compound; symmetry; system; theory; remark; result; experiment
Ga2NP; R3m, rhombohedral; -2.4% uniaxial strain along [0001], other dimensions held; DFT-PBE; -; average DOS within approximately ±0.2 eV of the Fermi level 0.059 states/eV per atom; -
Ti3CN2; P-3m1, trigonal; -; DFT-r2SCAN; -; average DOS within approximately ±0.2 eV of the Fermi level 0.378 states/eV per atom; -
titanium orthosilicate (TiSiO4); F-43m, cubic; +1.2% shear strain between [110] and [001]; DFT-PBE; without LO-TO splitting; maximum zone-center phonon frequency (no LO-TO splitting) 1052 cm⁻¹; -
Ag2PbGeSe4; I-4, tetragonal; +1% uniaxial strain along [110]; MACE-MPA-0 (machine-learned potential); -; "strain energy 0.145 meV atom⁻¹; axial stress under uniaxial loading (tensile positive) 0.151 GPa"; -
CdZn5O6; P3m1, trigonal; -1% biaxial strain in the (0001) plane; DFT-PBE; -; "length of lattice vector a 3.298 Å; unit-cell edge length c 16.51 Å; crystal density 5.717 g/cc; average nearest-neighbor distance 2.008 Å; min. Zn–1NN distance 1.972 Å; maximum distance from Zn to its first-shell neighbors 2.014 Å"; -
HgLaTe2; R-3m, rhombohedral; -; DFT (LDA); without LO-TO splitting; maximum zone-center phonon frequency (no LO-TO splitting) 138 cm⁻¹; -
CuAl3; C2/m, monoclinic; +1.2% uniaxial strain along [100]; MACE-MPA-0 (machine-learned potential); without LO-TO splitting; maximum zone-center phonon frequency (no LO-TO splitting) 304 cm⁻¹; -
ordered SnS1.25Se0.75; Cm, monoclinic; -; PBE+D3(BJ); -; "crystal density 5.097 g/cc; average nearest-neighbor distance 2.624 Å; length of lattice vector a 24.42 Å; b-axis lattice constant 3.733 Å; unit-cell edge length c 6.462 Å; angle β between the conventional lattice vectors a and c 105.3 °"; -
Zr2Si3C3Sn2; P3m1, trigonal; -; PET-OMAD-S (machine-learned potential); -; cell volume per atom 16.1 Å³ per atom; -
MgIn2N2; R-3m, rhombohedral; -; DFT (LDA); doubtful: the gap is so narrow that the bands may be crossed or inverted; computed direct gap Eg,dir 0.130 eV; -
tetragonal stannous fluoride; -; -1% biaxial strain in the (001) plane; DFT-PBEsol; -; static εr 17.4; -
YGa5N6; P-3m1; -; PBE0@PBE; -; computed energy gap 2.44 eV; -
cubic perovskite SrVO3; -; -; DFT-PBEsol; -; "length of lattice vector a 3.815 Å; crystal density 5.579 g/cc; average nearest-neighbor distance 2.066 Å; min. O–1NN distance 1.908 Å; maximum distance from O to its first-shell neighbors 1.908 Å"; a = 3.841 Å (perovskite, powder diffraction)
LaFeTe3; Pm-3m; -; r2SCAN+rVV10; -; cell volume per atom 28.6 Å³ per atom; -
Hg3SeTe2; C222_1, orthorhombic; -; Stillinger-Weber (force field); -; energy relative to the I-4m2 ordering -2.173 meV atom⁻¹; -
TaCoMo; P3m1, trigonal; -; MACE-MPA-0 (machine-learned potential); -; E_form 0.16 eV/atom; -